Computed values

When cubic GaAs (F-43m) (fully relaxed (111)[11-2] shear deformation) is calculated with RPBE, the shear force per unit deformed area at 1.4% shear strain is 0.45 GPa, the shear force per unit deformed area at 3.5% shear strain is 1.09 GPa, the shear force per unit deformed area at 7% shear strain is 2.06 GPa, the shear force per unit deformed area at 10.5% shear strain is 2.90 GPa, the shear force per unit deformed area at 14% shear strain is 3.60 GPa and the shear force per unit deformed area at 17.5% shear strain is 4.19 GPa.
When an In atom (bonded to 4 O at 2.04 to 2.13 Å) in amorphous InGaZnO4 of low density (5.53 g/cm³) (defect-free, quenched sample 3) is calculated with HSE06 on r²SCAN geometries (remark: such values missed their lab check, which had only other elements; a learned potential made the glass), the ¹¹⁵In nuclear quadrupole coupling constant (C_Q) is -212 MHz.
When cubic Pd (Fm-3m) (under uniaxial tension along [110], all other stress components relaxed) is calculated with r²SCAN (remark: a lower, probably false magnetic state was set aside; run without spin, though a magnetic state lies lower at the highest stress), the bond length d of the most stretched Pd–Pd pair at a tensile strain of 0% is 2.765 Å, the bond length d of the most stretched Pd–Pd pair at a tensile strain of 1% is 2.792 Å, the bond length d of the most stretched Pd–Pd pair at a tensile strain of 2.5% is 2.834 Å, the bond length d of the most stretched Pd–Pd pair at a tensile strain of 3.8% is 2.868 Å, the bond length d of the most stretched Pd–Pd pair at a tensile strain of 4.4% is 2.886 Å and the bond length d of the most stretched Pd–Pd pair at a tensile strain of 5% is 2.903 Å.
When the gas-phase reaction SiF3(StBu) → SiF3(SH) + Me2C=CH2 is calculated with ωB97M(2)//PBE0-D3(BJ) (remark: not checked against measurements), the reaction enthalpy at 298 K is 80.8 kJ/mol.
We ran r²SCAN molecular dynamics on a recoiling C atom in cubic C (Fd-3m) (single 46.9 eV recoil along [0.69 1 -0.38] in a 184-atom cell at 0 K, 4-fold C coordination, launched 54° from the vector to a bonded neighbour, initial line of flight passing 0.8 Å from the C atom 4.3 Å ahead) and found that its PKA displacement magnitude Δr(t = 2.46 fs) is 0.66 Å, its PKA displacement magnitude Δr(t = 3.31 fs) is 0.87 Å, its PKA displacement magnitude Δr(t = 5.11 fs) is 1.28 Å, its PKA displacement magnitude Δr(t = 7.08 fs) is 1.69 Å, its PKA displacement magnitude Δr(t = 10.61 fs) is 2.24 Å and its PKA displacement magnitude Δr(t = 16.54 fs) is 2.83 Å.
When the reaction Ir(cyclo[CCH2CH2CHCHCH2CH2CH])(MeCp)* → Ir(MeCp)* + cyclo[CCH2CH2CHCHCH2CH2CH]* on Ir(111) precovered with 5.0 O per nm² (A = 1.61 nm²) is calculated with rev-vdW-DF2 (remark: this method missed its lab check on clean surfaces' barriers; only an estimate, as no saddle converged; the clean surface's cell may differ in width; the clean surface's value is doubtful), the ΔETS relative to the clean surface (gas-phase reference for both) is 0.95 eV.
We ran rev-vdW-DF2 on CH2CHCHC adsorbed on the Si-terminated C54 TiSi2(111) surface (remark: the surface itself rearranges) and found that its Bader charge on the adsorbate (net) is -2.32 e, its ΔΦ_ads at an area of 1.36 nm² per adsorbate is -0.24 eV and its highest adsorbate normal-mode frequency (harmonic approximation) is 3043 cm⁻¹.
We ran r²SCAN+rVV10 on a 180° ferroelectric domain wall lying in the (31-40) plane of wurtzite GaN (IDB* with kinks 3.5 u.c. apart, migration step = shift of the existing kinks, -3% biaxial strain ⊥ c) (remark: not checked against measurements; small changes of the gap are unreliable) and found that its computed bandgap (of a single domain, on the supercell's k-mesh) is 2.44 eV, its computed bandgap (with the walls, on the supercell's k-mesh) is 2.53 eV, its ΔEv (relative to single domain) is -0.02 eV and its ΔE_CBM (vs. single domain) is 0.07 eV.
We ran scalar-relativistic LDA on a single gas-phase pair of neutral S and Cl atoms (collision treated classically, repulsive wall only, lowest state found, as a function of relative translational energy) (remark: not checked against measurements) and found that its transport cross-section σtr at E = 100 eV is 3.21 Å², its transport cross-section σtr at E = 300 eV is 1.83 Å², its transport cross-section σtr at E = 1000 eV is 0.794 Å² and its transport cross-section σtr at E = 3000 eV is 0.340 Å².
When AlMe3 adsorbed on α-quartz SiO2(10-10) with 7.6 vicinal silanols per nm² (intact molecule, surface coverage 0.76 nm^-2) is calculated with ωB97M-V//r²SCAN+rVV10 (remark: the same calculation in r2SCAN+rVV10 missed its lab check; counts from the monomer, though the vapour can be largely dimers), the energy of adsorption, negative when adsorption is favorable is -1.12 eV.
When the oxidation of the Si-Ge bond in the SiGe cluster model SiH(GeH3)2-GeH3 by aqueous peracetic acid (3 additional explicit water molecules, 1 M etchant, stepwise oxidation) is calculated with B3LYP-D4/C-PCM (remark: this method missed its lab check; ωB97M-V's barriers for Ge and SiGe are far above those from measured etch rates), the Gibbs free energy rise ΔG (25 °C, between the two barrier-defining points of ωB97M-V) is 110.5 kJ/mol.
We ran ωB97M-V//ωB97X-D3(BJ) on the gas-phase dissociative ionization e⁻ + SiMe2F(NHSiMe3) → SiMeF(NHSiMe3) + CH3⁺ + 2 e⁻ (remark: not checked against measurements) and found that its thermochemical threshold Eth(0 K) is 13.89 eV.
When the reaction O-[C3H9Si]* + HfCp(NMe2)3 → O-Hf(C5H5)(NMe2)2* + [C3H9Si]NMe2 (HfCp(NMe2)3 = (cyclopentadienyl)tris(dimethylamido)hafnium) at a full inhibitor layer of (dimethylamino)trimethylsilane (bound by SiMe3(NMe2) + H* → SiC3H9* + C2H7N; 2.5 per nm²), less one molecule per cell, on amorphous HfO2 surface with an OH density of 6.7 nm⁻² (supercell area of 1.19 nm²) is calculated with ωB97M-V//r²SCAN+rVV10 (remark: not checked against measurements; one patch of a glass that a learned potential made; other bonds change too), the energy change of reaction from isolated reactants to adsorbed products is -1.20 eV and the overall reaction energy, separated reactants to separated products is -0.47 eV.
We ran r²SCAN with a full core hole on an O atom (neighbours Ga at 1.83 Å (which has 4 O), In at 2.24 Å (6 O), In at 2.24 Å (6 O)) in amorphous In-Ga-Zn oxide (In:Ga:Zn = 2:2:1) (defect-free, quenched sample 2, 1 eV broadening, energy scale calibrated to ZnO's measured peak) (remark: such values missed their lab check; a learned potential made the glass) and found that its onset energy of the oxygen K-edge NEXAFS spectrum at the 0.25 Mb level is 531.99 eV, its spectral centroid Ec of the oxygen K-edge absorption in the range 528 to 548 eV is 538.11 eV, its O K-edge XAS peak position (1st of 3 peaks) is 533.7 eV, its hν at the 2nd of 3 O K-edge absorption maxima is 539.1 eV and its O K-edge absorption peak energy (3rd of 3 peaks) is 544.8 eV.
When the metal atom (of those within 4 Å) whose 1s level changes most at interstitial H (charge +1) in amorphous In-Zn oxide (In:Zn = 5:1) is calculated with LAK ΔSCF on r²SCAN geometries (remark: not checked against measurements; a learned potential made the glass; without the cell's charged background, about 0.2 eV higher per unit of positive charge), the average In 3d binding energy shift for 5 sites occupied by In, with respect to the In average in the defect-free film is 0.24 eV, the lowest In 3d binding energy shift among 5 In sites with respect to the In average in the defect-free film is 0.16 eV and the shift in In 3d core-electron binding energy (ΔCEBE) from the In average of the film without defects, maximum of 5 indium sites is 0.37 eV.
When F on O's site in a stack of orthorhombic Hf0.5Zr0.5O2 between TiN(111) electrodes with 5.6 more O per nm² (2.0 Å from the electrode's outer plane at interface 1, at a site bonded to 2 Hf + 3 Ti, 6.3×10¹³ per cm²) is calculated with LAK (remark: one site in one model; the defect moves or rebonds away from this site), the number of electrons donated to the metal gate by the defect, Bader partitioning is 0.38 and the Q_Bader(F) is -0.86 e.
When titanium in an interstitial position in 4H-SiC is calculated with r²SCAN, the closest titanium–carbon distance, charge state +4 is 1.98 Å, the closest titanium–carbon distance, charge state +3 is 1.99 Å, the closest titanium–carbon distance, charge state +2 is 2.09 Å, the closest titanium–carbon distance, charge state +1 is 2.12 Å and the closest titanium–carbon distance, charge state 0 is 2.14 Å.
We ran transition-state theory on r²SCAN-D4//PBE0-D3(BJ) with Lindemann falloff on the gas-phase reaction Al(N(CH3)2)2(CH3O) → AlH(N(CH3)2)(CH3O) + CH3NCH2 (remark: the same calculation in ωB97M-V missed its lab check on main-group rates; the saddle lies below the separated products) and found that its log10(k/s⁻¹) at 300 °C and 100 Pa N2 is -1.7.
When the reaction O-H* + SiMe3(NMe2) → O-SiMe3* + HNMe2 (first ligand exchange) on rutile SnO2(110), hydroxylated with 4.7 terminal OH/nm² and 4.7 bridging OH/nm² (surface supercell of 1.29 nm²) is calculated with r²SCAN+rVV10 (remark: not checked against measurements; sensitive to the slab's thickness), the adsorption energy prior to reaction, negative for binding is -0.79 eV, the reaction energy ΔE, separated reactants → separated products is -0.80 eV, the reaction energy from separated reactants to adsorbed products, before desorption is -0.93 eV and the ΔE_des of the gaseous product is 0.13 eV.
We ran transition-state theory on r²SCAN+rVV10 on Mo(CO)6 adsorbed on a full inhibitor layer of hexafluoroacetylacetone (enol) (bound by Hhfac → C5HO2F6* + ½ H2; 2.6 per nm²), less one molecule per cell, on bare molybdenum(110) (supercell area of 1.54 nm²) (remark: not checked against measurements; with estimated vibrations) and found that its Arrhenius activation energy of molecular desorption at 250 °C is 1.07 eV, its log10 of the frequency factor for molecular desorption in s⁻¹ at 250 °C is 19.1, its common logarithm of k_des in s⁻¹ for the molecularly adsorbed species leaving intact at 150 °C is 6.4, its common logarithm of k_des in s⁻¹ for the molecularly adsorbed species leaving intact at 250 °C is 8.8 and its common logarithm of k_des in s⁻¹ for the molecularly adsorbed species leaving intact at 350 °C is 10.4.
We ran r²SCAN on r²SCAN+rVV10 geometries on a C atom (in C10H24MoN3; bonded to N and 3 C; one of 2 alike) of the adsorbed product of the step N-H* + Mo(NtBu)2(NMe2)2 → N-Mo(NtBu)2(NMe2)* + HNMe2 on β-Si3N4 (0001) facet functionalized with NH2 at 6.0/nm² and NH at 6.0/nm² (surface coverage 0.67 nm⁻²) (remark: the product may have lower forms) and found that its ground-state QTAIM charge of C is 0.45 e, its Bader charge on core-ionised C, counting the hole's positive charge is -0.66 e, its adsorbate's uptake of Bader electrons in response to core ionisation (overstates the charge transfer) is 0.14 and its highest minus lowest initial-state C 1s core-level shift (CLS) among like atoms is 0.16 eV.
We ran r²SCAN ΔSCF on r²SCAN+rVV10 geometries on a Br atom (bonded to Ti, and to 2 Cu of the surface; one of 2 alike) of intact adsorbed TiBr4 on clean (111) surface of copper (surface coverage 1.14 nm⁻²) (remark: its lab check passed, but had no case like this) and found that its EB(Br 3d5/2) (EF = 0, calibrated to one experimental line) is 69.04 eV.
When polar orthorhombic (Pca21) Hf0.5Zr0.5O2 with Zn on 3.12% of the cation sites and compensating vacancies on 1.56% of the O sites (all stresses relaxed to zero, one SQS model Zr16Hf15ZnO63, homogeneous (not domain-wall) switching with polar and spacer layers swapped) is calculated with r²SCAN+rVV10 (remark: not checked against measurements; another path to the same state is lower), the energy barrier to polarisation reversal, ΔEb is 102.6 meV per formula unit.
When one H2 molecule on free-standing monolayer 1H-WSe2 with one Se vacancy in the upper face is calculated with HSE06-D3(BJ) on r²SCAN+rVV10 geometries (remark: r2SCAN+rVV10 missed its lab check on the few such cases measured; the molecule can also react with the sheet), the adsorption energy (in its physisorption well on the upper side, negative if bound) is -0.116 eV.